Task: estimate the ωB97M-V without VV10//ωB97X-D3(BJ) result for gaseous VH4 (name: vanadium tetrahydride).
Answer: permanent dipole moment (PDM) 0.00 D

Q: What does r²SCAN+rVV10 give for the reaction O-H* + MoF6 → O-MoF5* + HF at a full inhibitor layer of acetic acid (bound by AcOH + OH* → C2H3O2* + H2O; 3.4 per nm²), less one molecule per cell, on amorphous SiO2 with 4.1 OH per nm² (1.45 nm² cell) (remark: one patch of a glass that a learned potential made; the slab has a lower form)?
A: The net Bader charge of the reacting O atom at the TS is -1.38 e, the net Bader charge of the reacting H atom at the TS is 0.71 e, the net Bader charge of the reacting Mo atom at the TS is 3.18 e and the net Bader charge of the reacting F atom at the TS is -0.68 e.

Task: estimate the r²SCAN + T-matrix and Boltzmann transport result for Nb incorporated on the Si sublattice in 4H-silicon carbide (P6_3mc) (4H polytype, quasi-cubic (k) Si site, charge +1, no free-carrier scattering, 1e20 defects/cm³, averaged over directions) (remark: this method missed its lab check on dopants that give free carriers; the defect's scattering is probably a little low).
Answer: thermal conductivity (lattice part, 200 K) 272 W m⁻¹ K⁻¹, thermal conductivity (lattice part, 400 K) 128 W m⁻¹ K⁻¹ and thermal conductivity (lattice part, 600 K) 88.2 W m⁻¹ K⁻¹

Task: estimate the r²SCAN+rVV10 result for Sc-doped wurtzite AlN with Sc on 37.5% of cation sites (stress-free, one quasi-random Al30Sc18N48 cell, uniform polarization reversal through the layered hexagonal structure).
Answer: c-axis spontaneous polarization, half the polarization change on switching 107.9 μC/cm2, mean displacement of the anion sublattice relative to the cation sublattice 1.037 Å and effective charge per anion over the polarization reversal path -3.03 e